rev-vdW-DF2 gives I in place of one Si atom in the top plane of the Ru/Si-terminated CsCl-type RuSi(110) surface (off-site relaxation of I) a signed vertical distance of I above the clean slab's top atoms of 1.38 angstrom, a Δr(I) relative to the lattice site of 1.39 angstrom, a d_min(I–Ru) of 2.94 angstrom, a d_min(I–Si) of 3.27 angstrom, an atoms-in-molecules (AIM) charge of iodine of -0.17 e and a Δr_max (host atoms) of 0.17 angstrom.